## Hg₇Cd₁₆OsSe₁₆S₈ in P1, triclinic
r2SCAN results
volume: 27.6 Å³ per atom

## NaScP₂S₆ in Fdd2, orthorhombic
a calculation of effective masses (r2SCAN on HSE06's structure, without spin-orbit coupling) results
distance from the electrons' edge to the other spin's: 0.00 eV
electrons' distance to the next band at their edge: 0.12 eV
holes' least distance to the next band, among the states near their edge: 0.00 eV
hole mass in the lightest direction: 2.04 mₑ
hole mass in the heaviest direction: 7.08 mₑ
distance from the holes' edge to the other spin's: 0.00 eV